Formula & Space group & Functional & Remark & Magnetic moment [μB/atom] \\
\hline
Ni$_3$IrPt$_2$ & C2/m, no. 12 & r²SCAN & - & 0.57 \\
Hf$_3$SnO$_8$ & Cmmm, no. 65 & r²SCAN & - & 0.00 \\
Ti$_4$AlC$_3$ & P6$_3$/mmc, no. 194 & r²SCAN & - & 0.00 \\
CaCoGe$_3$ & Pm$\bar{3}$n, no. 223 & r²SCAN & - & 0.00 \\
Zn$_{15}$InGe$_{15}$BiSb$_{32}$ & P1, no. 1 & HSEsol & - & 0.00 \\
AsS & Pbcn, no. 60 & r2SCAN+rVV10 & - & 0.00 \\
Tc$_2$MnPd$_3$ & P$\bar{6}$2m, no. 189 & r²SCAN & - & 0.00 \\
MgSi$_2$O$_5$ & P2/c, no. 13 & r²SCAN & - & 0.00 \\
Gd$_4$CuCr$_6$O$_{24}$ & P1, no. 1 & r²SCAN & the magnetic order is undecided & 0.83 \\
La$_2$ScZrN$_4$ & Imma, no. 74 & r²SCAN & - & 0.00 \\
NaLiAl$_3$SbTe$_4$ & Imm2, no. 44 & r2SCAN+rVV10 & - & 0.00 \\
Ni$_4$VW$_3$O$_{16}$ & P1, no. 1 & r²SCAN & the magnetic order is undecided & 0.29 \\
K7LaIrTa7O24 & R3m & r2SCANh & - & 0.00 \\
NaBiO$_3$ & P$\bar{3}$1c, no. 163 & r2SCAN+rVV10 & - & 0.00 \\
SrTa$_4$Ru$_5$ & P4/mmm, no. 123 & r²SCAN & the magnetic order is undecided & 0.16 \\
CsLuF$_4$ & Pmma, no. 51 & r²SCAN & - & 0.00 \\
Ca2WTeO8 & P2/c & r²SCAN & - & 0.00 \\
ScZn2 & P6/mmm & r²SCAN & - & 0.00 \\
KTa$_{10}$Nb$_4$S$_4$ & P4/mmm, no. 123 & r²SCAN & - & 0.00 \\
Ta$_3$Ag & C2/m, no. 12 & r²SCAN & - & 0.00 \\
HfW$_2$O$_6$ & Pbcn, no. 60 & r²SCAN & - & 0.00 \\
BeSiO$_3$ & Ibam, no. 72 & r²SCAN & - & 0.00 \\
NaLiSnTe2 & Pnma & r2SCAN+rVV10 & - & 0.00 \\
Ag$_{10}$Ru(PO$_4$)$_4$F & C2, no. 5 & r2SCANh & the magnetic order is undecided & 0.09 \\